| Compound | Symmetry | Functional | Result |
|---|---|---|---|
| Zr$_{3}$Pd$_{2}$CuAl$_{3}$ | P-62m, No. 189 | r2SCAN | modulus of the palladium nuclear quadrupole coupling e²Qq/h 122 MHz; Pd NQR frequency ν$_{NQR}$ (highest line) 36.6 MHz; electric field gradient (EFG) V$_{zz}$ at copper nuclei 1.99 ×10²¹ V/m²; quadrupole asymmetry parameter for copper 0.00; modulus of the copper nuclear quadrupole coupling e²Qq/h 10.6 MHz; Cu NQR frequency ν$_{NQR}$ (highest line) 5.29 MHz |
| CaLaAg$_{2}$ | P4/mmm, No. 123 | r2SCAN | cell volume per atom 26.3 Å³/atom |
| CaY$_{2}$ | I4/mmm, No. 139 | r2SCAN | plasma frequency ω$_{p}$ 2.38 eV; RMS Fermi velocity 2.91 ×10⁵ m/s; ρ$_{0λ}$ product 27.6 ×10⁻¹⁶ Ω m²; lowest plasma frequency ω$_{p}$ 1.68 eV; maximum plasma energy ħω_p 2.66 eV; resistivity × MFP along the best axis 22.4 ×10⁻¹⁶ Ω m² |
| TlEu$_{2}$S$_{3}$ | P-3m1, No. 164 | r2SCAN+rVV10 | 6s-projected electron count per Tl site in the occupied bands 1.9; Tl 6s-band center vs. E$_{F}$ (occupied states) -4.14 eV; 6p-projected electron count per Tl site in the occupied bands 0.9; 5d-projected electron count per Eu site in the occupied bands 1.6; 4f-projected electron count per Eu site in the occupied bands 6.6; Eu 4f-band center vs. E$_{F}$ (occupied states) -0.59 eV |
| lanthanum gold nitride (La2AuN) | Pnma | r2SCAN+rVV10 | ρλ along the worst axis 55.2 ×10⁻¹⁶ Ω m² |
| Nd2Cu2Cd | Cmmm | r2SCAN | Re(ε) at 633 nm -7.0; imaginary part of the dielectric constant at a wavelength of 633 nm 13 |
| K$_{3}$Nb$_{3}$O$_{6}$(BO$_{3}$)$_{2}$ | P31m, No. 157 | r2SCAN shifted to the HSE06 gap | lowest photon energy with direct absorption coefficient α$_{dir}$ ≥ 1 μm⁻¹ 4.56 eV; calculated energy difference ΔE (absorption onset minus band gap) 0.64 eV; lowest photon energy with direct absorption coefficient α$_{dir}$ ≥ 10 μm⁻¹ 4.84 eV; absorption coefficient at 589 nm from direct transitions 0.00 per μm; η$_{max}$ of an ideal 0.5 μm thick solar cell (direct transitions only) 0.0 % |
| TlBa$_{2}$PuF$_{8}$ | I-4m2, No. 119 | r2SCAN+U | average net Bader charge per Tl atom 0.87 e; average net Bader charge per Ba atom 1.73 e; average net Bader charge per Pu atom 2.35 e; average net Bader charge per F atom -0.83 e |
| Y$_{3}$Co$_{4}$Ga$_{2}$ | C2/m, No. 12 | r2SCAN | mean atoms-in-molecules (AIM) basin volume for Y 16.9 Å3; mean atoms-in-molecules (AIM) basin volume for Co 18.4 Å3; mean atoms-in-molecules (AIM) basin volume for Ga 20.1 Å3 |
| CrFe$_{2}$Ir$_{3}$ | Cmmm, No. 65 | r2SCAN | net spin moment 0.00 Bohr magnetons per atom |
| CuGeP$_{2}$ | I-42d, No. 122 | r2SCAN | 3d-projected electron count per Cu site in the occupied bands 9.6; Cu 3d-band center vs. E$_{F}$ (occupied states) -3.26 eV; 4s-projected electron count per Ge site in the occupied bands 1.3; Ge 4s-band center vs. E$_{F}$ (occupied states) -9.65 eV; 4p-projected electron count per Ge site in the occupied bands 2.4; 3p-projected electron count per P site in the occupied bands 3.7 |
| SrTiNiP$_{2}$ | I-4m2, No. 119 | HSE06 | calculated VBM–CBM gap 0.46 eV |
| HfFe2Pd9 | P4/mmm | r2SCAN | plasma frequency ω$_{p}$ 3.77 eV; RMS Fermi velocity 4.59 ×10⁵ m/s; ρ$_{0λ}$ product 19.4 ×10⁻¹⁶ Ω m²; lowest plasma frequency ω$_{p}$ 3.07 eV; maximum plasma energy ħω_p 4.07 eV; resistivity × MFP along the best axis 17.0 ×10⁻¹⁶ Ω m² |
| barium tantalum fluoride (BaTaF7) | P21/c | r2SCAN shifted to the HSE06 gap | lowest photon energy with direct absorption coefficient α$_{dir}$ ≥ 1 μm⁻¹ 7.16 eV; calculated energy difference ΔE (absorption onset minus band gap) 0.38 eV; lowest photon energy with direct absorption coefficient α$_{dir}$ ≥ 10 μm⁻¹ 8.63 eV; absorption coefficient at 589 nm from direct transitions 0.00 per μm; η$_{max}$ of an ideal 0.5 μm thick solar cell (direct transitions only) 0.0 % |
| CaWON$_{2}$ | P1, No. 1 | r2SCAN | electron band mass 2.00 m_e |
| Sm3Fe5O12 | Ia-3d | r2SCAN+U | closest Fe–O contact distance 1.88 angstrom; closest Sm–O contact distance 2.40 angstrom |
| KTl$_{2}$In$_{3}$Br$_{6}$ | C2/m, No. 12 | r2SCAN+rVV10 | 3p-projected electron count per K site in the occupied bands 6.0; band center ε_3p − E$_{VBM}$ of occupied K states -13.05 eV; 6s-projected electron count per Tl site in the occupied bands 1.9; band center ε_6s − E$_{VBM}$ of occupied Tl states -4.39 eV; 6p-projected electron count per Tl site in the occupied bands 0.9; 5s-projected electron count per In site in the occupied bands 1.9 |
| Sr$_{3}$Ga$_{3}$Ge$_{2}$TaO$_{14}$ | P321, No. 150 | r2SCAN | average net Bader charge per Sr atom 1.68 e; average net Bader charge per Ga atom 1.97 e; average net Bader charge per Ge atom 2.41 e; average net Bader charge per Ta atom 3.05 e; average net Bader charge per O atom -1.34 e |
| KMnCl$_{3}$ | Pnma, No. 62 | r2SCAN+U | net spin moment 0.00 Bohr magnetons per atom |
| Fr$_{2}$Rb$_{2}$CuO$_{2}$ | C2/m, No. 12 | r2SCAN+rVV10 | D(E$_{F}$) with spin-orbit interaction 0.20 per eV per atom |
| KAgC$_{2}$ | P4/mmm, No. 123 | r2SCAN | electric field gradient (EFG) V$_{zz}$ at potassium nuclei 4.28 ×10²¹ V/m²; quadrupole asymmetry parameter for potassium 0.00; modulus of the potassium nuclear quadrupole coupling e²Qq/h 6.24 MHz; K NQR frequency ν$_{NQR}$ (highest line) 3.12 MHz; electric field gradient (EFG) V$_{zz}$ at silver nuclei -38.6 ×10²¹ V/m²; quadrupole asymmetry parameter for silver 0.00 |
| Hf$_{3}$Ni$_{8}$Cu | R3m, No. 160 | r2SCAN | ρλ along the worst axis 23.9 ×10⁻¹⁶ Ω m² |
| CoFe$_{3}$Sb$_{2}$(PO$_{4}$)$_{6}$ | R3, No. 146 | HSE06 | calculated smallest direct gap 2.74 eV; calculated fundamental gap including spin–orbit effects 2.68 eV |
| TiNbPd$_{2}$ | P4/mmm, No. 123 | r2SCAN | reflectivity at 450 nm 50 %; reflectivity at 550 nm 57 %; reflectivity at 633 nm 65 %; reflectivity at 650 nm 66 % |